{"compound": "BiSn8", "space_group": "I4/mmm", "method": "r²SCAN", "interband ε2 (3 eV)": 8.2, "interband ε2 (5 eV)": 2.2}
{"compound": "L21 AlVCo2", "method": "r²SCAN", "interband ε2 (0.5 eV)": 23, "interband ε2 (0.75 eV)": 22, "interband ε2 (1 eV)": 15, "interband ε2 (1.25 eV)": 12, "interband ε2 (1.5 eV)": 11, "interband ε2 (2 eV)": 37}
{"compound": "Sc3RhGa12", "space_group": "P4/mmm", "method": "r²SCAN", "interband ε2 (3 eV)": 17, "interband ε2 (5 eV)": 9.9}
{"compound": "Cu4Rh2Ca", "space_group": "I4/mmm", "method": "r²SCAN", "interband ε2 (0.5 eV)": 78, "interband ε2 (0.75 eV)": 50, "interband ε2 (1 eV)": 31, "interband ε2 (1.25 eV)": 23, "interband ε2 (1.5 eV)": 22, "interband ε2 (2 eV)": 17}
{"compound": "Zn5Co3", "space_group": "Cmmm", "method": "r²SCAN", "interband ε2 (3 eV)": 15, "interband ε2 (5 eV)": 10}
{"compound": "Bi2Pt7PdP2", "space_group": "I4/mmm", "method": "r²SCAN", "interband ε2 (3 eV)": 13, "interband ε2 (5 eV)": 5.8}
{"compound": "AlPtHf", "space_group": "P-62m", "method": "r²SCAN", "interband ε2 (0.5 eV)": 41, "interband ε2 (0.75 eV)": 35, "interband ε2 (1 eV)": 37, "interband ε2 (1.25 eV)": 20, "interband ε2 (1.5 eV)": 28, "interband ε2 (2 eV)": 22}
{"compound": "Ag2Au2Sb", "space_group": "P4/mbm", "method": "r²SCAN", "interband ε2 (3 eV)": 8.5, "interband ε2 (5 eV)": 4.2}
{"compound": "Pd4La3P4", "space_group": "Immm", "method": "r²SCAN", "interband ε2 (0.5 eV)": 29, "interband ε2 (0.75 eV)": 28, "interband ε2 (1 eV)": 25, "interband ε2 (1.25 eV)": 19, "interband ε2 (1.5 eV)": 13, "interband ε2 (2 eV)": 14}
{"compound": "Ga2PdRh3", "space_group": "Pmc21", "method": "r²SCAN", "interband ε2 (3 eV)": 12, "interband ε2 (5 eV)": 6.3}
{"compound": "Mo5B3", "space_group": "I4/mcm", "method": "r²SCAN", "interband ε2 (0.5 eV)": 122, "interband ε2 (0.75 eV)": 83, "interband ε2 (1 eV)": 52, "interband ε2 (1.25 eV)": 34, "interband ε2 (1.5 eV)": 23, "interband ε2 (2 eV)": 17}
{"compound": "AgCuPd2", "space_group": "R-3m", "method": "r²SCAN", "interband ε2 (0.5 eV)": 29, "interband ε2 (0.75 eV)": 31, "interband ε2 (1 eV)": 27, "interband ε2 (1.25 eV)": 23, "interband ε2 (1.5 eV)": 20, "interband ε2 (2 eV)": 16}
{"compound": "Co3CrN4", "space_group": "I-42m", "method": "r²SCAN", "interband ε2 (3 eV)": 11, "interband ε2 (5 eV)": 5.7}
{"compound": "GaAu2Na6", "space_group": "R-3m", "method": "r²SCAN", "interband ε2 (0.5 eV)": 55, "interband ε2 (0.75 eV)": 39, "interband ε2 (1 eV)": 22, "interband ε2 (1.25 eV)": 17, "interband ε2 (1.5 eV)": 10, "interband ε2 (2 eV)": 6.4}
{"compound": "AgPt6Fe", "space_group": "P4/mmm", "method": "r²SCAN", "interband ε2 (0.5 eV)": 65, "interband ε2 (0.75 eV)": 79, "interband ε2 (1 eV)": 70, "interband ε2 (1.25 eV)": 55, "interband ε2 (1.5 eV)": 43, "interband ε2 (2 eV)": 27}
{"compound": "Mg8Ir4B", "space_group": "Fd-3m", "method": "r²SCAN", "interband ε2 (3 eV)": 11, "interband ε2 (5 eV)": 4.7}
{"compound": "Au2ScLa", "space_group": "P4/mmm", "method": "r²SCAN", "interband ε2 (3 eV)": 8.3, "interband ε2 (5 eV)": 7.5}
{"compound": "L12 LaSn3", "space_group": "Pm-3m", "method": "r²SCAN", "interband ε2 (0.5 eV)": 77, "interband ε2 (0.75 eV)": 36, "interband ε2 (1 eV)": 44, "interband ε2 (1.25 eV)": 37, "interband ε2 (1.5 eV)": 29, "interband ε2 (2 eV)": 23}
{"compound": "Ru2MnZr", "space_group": "P4/mmm", "method": "r²SCAN", "interband ε2 (0.5 eV)": 45, "interband ε2 (0.75 eV)": 39, "interband ε2 (1 eV)": 30, "interband ε2 (1.25 eV)": 31, "interband ε2 (1.5 eV)": 27, "interband ε2 (2 eV)": 21}
{"compound": "AlGaCu2Pd2Ti2", "space_group": "P-4m2", "method": "r²SCAN", "interband ε2 (3 eV)": 14, "interband ε2 (5 eV)": 12}
{"compound": "In6PtRhBa2", "space_group": "Immm", "method": "r²SCAN", "interband ε2 (0.5 eV)": 23, "interband ε2 (0.75 eV)": 27, "interband ε2 (1 eV)": 31, "interband ε2 (1.25 eV)": 34, "interband ε2 (1.5 eV)": 31, "interband ε2 (2 eV)": 25}
{"compound": "IrAgZn6", "space_group": "Pmm2", "method": "r²SCAN", "interband ε2 (0.5 eV)": 65, "interband ε2 (0.75 eV)": 47, "interband ε2 (1 eV)": 37, "interband ε2 (1.25 eV)": 27, "interband ε2 (1.5 eV)": 25, "interband ε2 (2 eV)": 16}
{"compound": "SrSnSi", "space_group": "C2/m", "method": "r²SCAN", "interband ε2 (3 eV)": 23, "interband ε2 (5 eV)": 7.0}
{"compound": "Ag6ScY", "space_group": "C2/m", "method": "r²SCAN", "interband ε2 (0.5 eV)": 73, "interband ε2 (0.75 eV)": 47, "interband ε2 (1 eV)": 30, "interband ε2 (1.25 eV)": 13, "interband ε2 (1.5 eV)": 10, "interband ε2 (2 eV)": 10}